r2SCAN+rVV10 predicts that a free-standing (001) film of 6 cation layers cut from monoclinic (P21/c) Hf0.5Zr0.5O2 (Hf and Zr in alternate planes, 2×1 cell, bare, doped with 2 In for Hf and 1 O vacancy per 53 Å² cell, dopants in the middle layers) (remark: not checked against measurements) has an incorporation energy per In dopant from C-type In₂O₃, with monoclinic HfO₂ as by-product of 0.833 eV per In.